DFT results

Within DFT-r2SCAN, NbSr6O8 (space group Fm-3m, no. 225) is found to have a magnetization M of 0.00 μB per atom.